* amorphous oxide of In and Ga in the atomic ratio 1:2, Ga atom (bonded to 5 O; 3.60 Å from the defect) at an O vacancy holding two H (charge +2; as one H on metal and a hydroxyl; the missing O was bonded to 4 Ga; nearest metals Ga at 1.8 Å, Ga at 2.0 Å, Ga at 2.2 Å, Ga at 2.2 Å and Ga at 3.3 Å): HSE06 on r²SCAN geometries (remark: such values missed their lab check; a learned potential made the glass) C_Q (e²qQ/h) of ⁷¹Ga -23.8 MHz
* an isolated pair of neutral Ne and Sb atoms, lowest electronic state found, the interaction energy over the bare nuclei's repulsion: scalar-relativistic r²SCAN (remark: not checked against measurements) screening function φ(0.5 Å) 0.0681, screening function φ(0.6 Å) 0.0465, screening function φ(0.7 Å) 0.0331, screening function φ(0.8 Å) 0.0243, screening function φ(0.9 Å) 0.0176, screening function φ(1 Å) 0.0123
* the reaction CH3CHCH2* → CH3CCH2* + H* on Al-terminated θ-CuAl2(001): RPBE//rev-vdW-DF2 activation barrier relative to the adsorbed reactant 1.32 eV, apparent activation energy relative to the gas-phase reactant 0.87 eV
* In-Ga-Zn oxide (amorphous, 2:1:2 metal atomic ratio), O atom (bonded to 1 In and 3 Zn; 3.50 Å from the defect) at an O vacancy (charge 0; the missing O was bonded to 2 In and 2 Zn; nearest metals Zn at 1.6 Å, Zn at 1.7 Å, In at 1.9 Å, In at 2.6 Å and Ga at 3.4 Å): LAK on r²SCAN geometries (remark: such values missed their lab check; a learned potential made the glass) ¹⁷O NMR quadrupolar coupling parameter C_Q -2.21 MHz
* gas-phase protolysis Ru(C2H5)Cp(CO)2 + HN(CH3)2 → Ru(N(CH3)2)Cp(CO)2 + C2H6: PBE0-D3(BJ)//ωB97X-D3(BJ) (remark: the same calculation in ωB97M-V missed its lab check on activation energies) 298 K activation enthalpy for the singlet channel measured from the separated-reactant asymptote 208.7 kJ/mol
* SiOCH model surface of methylated a-SiO2 (2.8 Si-CH3/nm², 1.4 OH/nm²), reaction O-[C4H12NSi]* + Ru(EtCp)2 → O-Ru(EtCp)* + [C4H12NSi]EtCp (Ru(EtCp)2 = bis(ethylcyclopentadienyl)ruthenium) at a full inhibitor layer of bis(dimethylamino)dimethylsilane (bound by SiMe2(NMe2)2 + H* → SiC4H12N* + C2H7N; 0.7 per nm²), 1.45 nm² supercell: ωB97M-V//r²SCAN+rVV10 (remark: not checked against measurements; a higher saddle may lie on the way; from a constrained structure, not a true saddle; one patch of a glass that a learned potential made; the slab may have a lower form) ΔETS (vs. separated reactants) 3.20 eV, transition-state energy relative to the adsorbed state 4.08 eV
* aluminum (Al) [Fm-3m, No. 225], cleavage fracture along a (111) sheet of H_i defects, 1 H per 3 primitive in-plane unit cells (planar density 4.84 × 10¹⁴ cm⁻²), electrically neutral cell, fracture plane between layers initially 2.30 Å apart: PBEsol on rescaled r²SCAN geometries E_seg per H atom (bulk → relaxed cleavage surface, negative values weaken cohesion) -0.50 eV, relative change in relaxed W_sep vs. the pure crystal -19.4 %
* CHF3 on clean W(110), non-dissociative adsorption, θ = 0.88 nm⁻²: vdW-DF2 (remark: the same calculation in r2SCAN+rVV10 missed its lab check) energy of adsorption, negative when adsorption is favorable -0.17 eV
* monoclinic zirconium dioxide [P21/c, No. 14], interstitial hydrogen, charge 0, spin 1/2, about C1 symmetry, nucleus: H with 1 O at 0.98 Å and 1 Zr at 2.36 Å, part of the defect, 2.36 Å from the atom with the most spin: HSE06 hybrid DFT (remark: this charge is never the stable one) ¹H HFC Axx (principal value of smallest magnitude) 3.36 MHz, ¹H A-tensor principal component of second-largest magnitude 4.25 MHz, largest-magnitude eigenvalue of A(¹H) 11.2 MHz
* 0.25 ML O(hcp)/Ru(0001)-(2×2), B atom (in BCl2; bonded to 2 Cl, and to O of the surface) of reacted BCl3 (split into BCl2 (on O and Ru) and Cl (on Ru)), adsorbed at an areal density of 0.99/nm²: r²SCAN+rVV10 (remark: other products may be lower) smallest bonded B–Cl distance 1.75 Å, d_max(B–Cl) 1.87 Å, length of the B-O bond to the substrate 1.29 Å, z coordinate relative to the highest non-hydrogen atom of the slab without adsorbate 1.8 Å
* In-Ga-Zn oxide (amorphous, 2:1:1 metal atomic ratio), O atom (bonded to 3 In and 1 Zn; 3.52 Å from the defect) at interstitial H (charge +1; as a hydroxyl; nearest metals Ga at 2.5 Å, In at 2.6 Å, In at 2.6 Å, Zn at 2.8 Å and In at 2.9 Å): LAK on r²SCAN geometries (remark: such values missed their lab check; a learned potential made the glass) ¹⁷O NMR quadrupolar coupling parameter C_Q 2.94 MHz
* CaZn5 [P6/mmm, No. 191], (10-10)-oriented single crystal, current in the (10-10) plane at 90° to [0001], completely diffuse boundary scattering at the surfaces: r²SCAN + a Boltzmann size-effect model (remark: not checked against measurements; its bulk resistivity comes from a calculation that missed its lab check) resistivity of a 5 nm wide square wire at 295 K 28.7 uOhm cm, resistivity of a 10 nm wide square wire at 295 K 22.0 uOhm cm, resistivity of a 20 nm wide square wire at 295 K 18.3 uOhm cm